Formula	Symmetry	Functional	Result
W3MoSe2S6	P-6m2	r²SCAN+rVV10	electrons per atom (filled shells, W 5d) 4.9; band centre from the valence band top (filled shells, W 5d) -3.66 eV; electrons per atom (filled shells, Mo 4d) 5.1; band centre from the valence band top (filled shells, Mo 4d) -3.85 eV; electrons per atom (filled shells, Se 4p) 4.2; band centre from the valence band top (filled shells, Se 4p) -3.55 eV
Cs3RbZn2F9	P-3m1	DFT (r2SCAN)	electrons per atom (filled shells, Cs 5p) 5.9; band centre from the Fermi level (filled shells, Cs 5p) -5.02 eV; electrons per atom (filled shells, Rb 4p) 5.9; band centre from the Fermi level (filled shells, Rb 4p) -7.64 eV; electrons per atom (filled shells, Zn 3d) 9.8; band centre from the Fermi level (filled shells, Zn 3d) -4.01 eV